Task: estimate the OFR2 result for trigonal TaMoSi2C4 in P3m1, #156 (P3m1 configuration, 40% heteroatomic pairs) (remark: doubtful: it includes the strain energy of another functional's geometry).
Answer: E − E(P3m1 order, 20% unlike pairs) 100.9 meV per atom

Q: What does HSE06 hybrid DFT give for trigonal WTiSi2C4 in P3m1, #156 (P3m1 configuration, 40% heteroatomic pairs) (remark: doubtful: it includes the strain energy of another functional's geometry)?
A: The E − E(P3m1 order, 20% unlike pairs) is 74.96 meV per atom.

Task: estimate the LAK result for trigonal W2MoSiC4 in P3m1, #156 (P3m1 configuration, 10% heteroatomic pairs) (remark: doubtful: it includes the strain energy of another functional's geometry).
Answer: E − E(P3m1 order, 20% unlike pairs) -34.26 meV per atom

Q: What does GGA-PBEsol give for Hf2ZrSiC4 in P3m1 (P3m1 order with 30% unlike pairs)?
A: The E − E(P3m1 order, 20% unlike pairs) is 0.819 meV per atom.

Task: estimate the r2SCAN meta-GGA result for Hf2TiSiC4 in P3m1 (P3m1 order with 40% unlike pairs).
Answer: E − E(P3m1 order, 20% unlike pairs) -44.35 meV per atom

Q: What does mBEEF give for trigonal NbMo2SiC4 in P3m1, #156 (P3m1 configuration, 40% heteroatomic pairs) (remark: doubtful: it includes the strain energy of another functional's geometry)?
A: The E − E(P3m1 order, 20% unlike pairs) is 21.71 meV per atom.

Q: What does SevenNet-l3i5 (machine-learned potential) give for trigonal CdMg2ZnS4 in P3m1, #156 (P3m1 configuration, 40% heteroatomic pairs)?
A: The E − E(P3m1 order, 20% unlike pairs) is 2.858 meV per atom.